Within r2SCAN, indium phosphide (InP) in F-43m, No. 216 (under [211] uniaxial tensile stress) is found to have a shortest In-P distance (among the unstrained crystal's neighbours, at the highest stress) of 2.55 Å and a longest In-P distance (among the unstrained crystal's neighbours, at the highest stress) of 2.93 Å.